Computed values

According to PW91, a thin film exposing the (001) face of TaC (about 9 Å thick, with Hf for the outermost Ta) has a work function of 3.35 eV.
At the LDA level, a sheet of SnCuO2 (P4mm) (2 layers) (remark: doubtful) shows a work function of 5.27 eV.